{"formula": "monoclinic P21/c ZrO2 co-doped with Y (6.25%) and Mo (3.12%) on the cation sublattice", "case": "stress-free, one quasi-random Zr29Y2MoO64 cell", "xc": "r²SCAN", "remark": "not checked against measurements", "energy relative to the polar Pca21 phase [meV per formula unit]": -41.6}
{"formula": "amorphous In-Ga-Zn oxide (In:Ga:Zn = 2:3:1)", "case": "In atom (bonded to 5 O; to 6 O without the defect; 2.44 Å from the defect) at an O vacancy (charge 0; the missing O was bonded to 1 In, 1 Ga and 2 Zn; nearest metals Ga at 1.3 Å, Zn at 1.8 Å, Zn at 1.9 Å, In at 2.4 Å and In at 3.3 Å)", "xc": "r²SCAN", "remark": "not checked against measurements; a learned potential made the glass; with the core hole its sign may differ", "initial-state In 1s binding-energy shift (relative to its element's mean in the defect-free film) [eV]": 0.36, "initial-state In 1s binding-energy shift (relative to the same atom without the defect) [eV]": -0.11}
{"formula": "interstitial C atom close to the interface between Al2O3 and 4H-SiC(0001)", "case": "0.7 Å into the amorphous Al2O3 from interface 1, the Si face, (0001), of 4H-SiC against Al2O3, bonded to 1 C + 3 Si at charge +2, bonded to 4 Si at charge -2", "xc": "HSE", "remark": "one site in one model; a metastable level; includes a wider rearrangement of the stack; its depth differs with its charge; this method missed its lab check", "transition level above valence band of 4H-SiC (+2/+1) [eV]": 2.86, "transition level below conduction band of 4H-SiC (+2/+1) [eV]": 0.28, "transition level above valence band of amorphous Al2O3 (+2/+1) [eV]": 4.44, "transition level below conduction band of amorphous Al2O3 (+2/+1) [eV]": 0.99}
{"formula": "baddeleyite (zirconium dioxide)", "case": "nitrogen at the oxygen position complexed with niobium at the zirconium position, charge -1, spin 1/2, on the O site with 4 Zr at a mean 2.21 Å, about C1 symmetry, nucleus: Nb with 6 O at 2.03 to 2.28 Å and 1 N at 2.04 Å, part of the defect and with the most spin", "xc": "DD-PBE0 on HSE06 geometries", "remark": "not checked against measurements", "quadrupole coupling eQVzz/h of ⁹³Nb [MHz]": 88.2}
{"formula": "interstitial O near the interface of amorphous HfO2 on monolayer MoS2", "case": "0.4 Å into the monolayer MoS2 from interface 1, bonded to 3 Hf at charge +1, bonded to 3 Hf at charge -2", "xc": "TASK", "remark": "one site in one model; includes a wider rearrangement of the stack; the defect moves or rebonds away from this site; not converged with the cell's size; its depth differs with its charge; the same calculation in HSE06 missed its lab check", "effective correlation energy U (charge 0) [eV]": 3.96, "effective correlation energy U (charge -1) [eV]": -2.42}
{"formula": "Bi_Ta in a-Ni50Ta50", "case": "mean over sites", "xc": "PBEsol on r2SCAN geometries", "remark": "not checked against measurements; a learned potential made the glass; some hops end in hardly any well; only 2 sites gave a value; sites were chosen for an easy hop of the host's atom", "barrier to hop into a neighbouring Ta vacancy [eV]": 0.16}
{"formula": "β-Si3N4(0001) with 6.0 OH/nm² and 6.0 NH/nm²", "case": "band of the antisymmetric deformation of CH3 bonded to N (mixed with the umbrella of CH3 bonded to N; 12 modes per cell) at the reacting site after the step O-H* + Hf(NMe2)4 → O-Hf(NMe2)3* + HNMe2, 1.5 nm² cell", "xc": "GGA-PBEsol", "remark": "not checked against measurements; the product may have lower forms; rough, from few k-points", "infrared intensity (per cell, summed over both in-plane directions) [km/mol]": 66}
{"formula": "amorphous InZnO_x (In/Zn = 1/2)", "case": "Zn atom (bonded to 4 O; 3.14 Å from the defect) at an O vacancy holding one H (charge +1; as H on metal; the missing O was bonded to 4 Zn; nearest metals Zn at 1.9 Å, Zn at 1.9 Å, Zn at 2.4 Å, Zn at 3.1 Å and Zn at 3.2 Å)", "xc": "r²SCAN", "remark": "such values missed their lab check; a learned potential made the glass", "quadrupole coupling C_Q of ⁶⁷Zn [MHz]": 19.8, "field-gradient asymmetry η": 0.79}